Calculated properties

Compound & System & Functional & Remark & log₁₀ of the uptake-rate ratio of TiN(100) to Si3N4 at 250 °C & log₁₀ of the uptake-rate ratio of TiN(100) to Si3N4 at 350 °C \\
\hline
bare TiN(100) versus amorphous Si3N4 with 4.3 NH2 and 4.3 NH per nm² & initial uptake of tricarbonyl(2,3-dimethylbutadiene)ruthenium after the inhibitor bis(dimethylamino)dimethylsilane (100 Pa; a layer with a one-molecule gap in each cell wherever it stays), precursor at 10 Pa & transition-state theory on optB88-vdW//r2SCAN+rVV10 (no better than guessing on published processes) & r2SCAN+rVV10 missed its lab check on sticking probabilities; first steps on ideal surfaces, not a film's selectivity; one patch of a glass that a learned potential made; the slab has a lower form; this approach missed its lab check on selectivity; uptake on TiN(100) is rough & -8.6 & 10.6 \\